DFT (PBE) run on MoCoCuAl6 in I4mm finished: density of states within about 0.2 eV of the Fermi energy = 0.448 states/eV per atom